DFT results

| Formula | Space group | System | Functional | Remark | Fermi-contact hyperfine coupling a for silicon-29 [MHz] | ²⁹Si dipolar hyperfine coupling T (A∥ = a_iso + 2T) [MHz] |
|---|---|---|---|---|---|---|
| α-quartz SiO2 | P3221 | Ag on Si's site, charge -2, spin 1/2, about C2 symmetry, nucleus: Si with 4 O at 1.56 to 1.65 Å, 3.16 Å from the atom with the most spin, mean of 2 alike | HSE | the isotropic part lacks core polarization | 3.06 | -1.04 |
| diamond cubic Si | - | complex of the iron interstitial and a tin substitutional, charge +1, spin 3/2, about C2v symmetry, nucleus: Si with 4 Si at 2.35 to 2.36 Å, 4.55 Å from the atom with the most spin, mean of 2 alike | PBEsol on HSE06 geometries | the isotropic part lacks core polarization | -3.04 | -0.39 |
| hafnon (HfSiO₄) | - | complex of the hydrogen interstitial and a hafnium vacancy defect, charge 0, spin 1/2, about C1 symmetry, nucleus: Si with 4 O at 1.60 to 1.70 Å, 1.7 Å from the atom with the most spin | PBEsol on HSE06 geometries | this charge is never the stable one; the isotropic part lacks core polarization | 28.0 | -0.66 |
| β-Si3N4 | P63/m | interstitial O, charge -1, spin 1/2, about Cs symmetry, nucleus: Si with 4 N at 1.72 to 1.74 Å, 2.82 Å from the atom with the most spin, mean of 2 alike | r2SCAN on HSE06 geometries | this charge is never the stable one; the isotropic part lacks core polarization | 3.23 | -0.84 |
| zinc-blende SiGe | F-43m | vacancy of Ge next to a vacancy of Si, an ordered alloy, charge -3, spin 1/2, about C1 symmetry, nucleus: Si with 4 Ge at 2.41 to 2.45 Å, 5.57 Å from the atom with the most spin | DD-PBE0 on HSE06 geometries | sensitive to the k-mesh; rough, as it's sensitive to the k-mesh; the isotropic part lacks core polarization | -19.0 | -3.07 |
| Si₂N₂O | Cmc2₁ | substitutional titanium on the silicon site, charge -1, spin 1/2, about C1 symmetry, nucleus: Si with 1 O at 1.63 Å and 3 N at 1.67 to 1.74 Å, 3.01 Å from the atom with the most spin | r2SCAN on HSE06 geometries | the isotropic part lacks core polarization | -36.7 | -1.64 |
| 4H-SiC | - | complex of the nitrogen interstitial and substitutional phosphorus on the silicon site, 4H polytype, charge +1, spin 1/2, on the quasi-cubic site of Si, about C1 symmetry, nucleus: Si with 1 N at 1.72 Å and 3 C at 1.84 to 1.91 Å, 2.53 Å from the atom with the most spin, mean of 2 alike | r2SCAN on HSE06 geometries | the isotropic part lacks core polarization | -75.3 | -5.00 |
| wurtzite GaN | - | complex of a gallium vacancy defect and substitutional silicon on the gallium site, charge +1, spin 3/2, about C1 symmetry, nucleus: Si with 4 N at 1.71 to 1.81 Å, part of the defect, 5.15 Å from the atom with the most spin | PBEsol on HSE06 geometries | a state with opposed spins is lower; the ground state is unsure; the isotropic part lacks core polarization | 2.37 | -0.11 |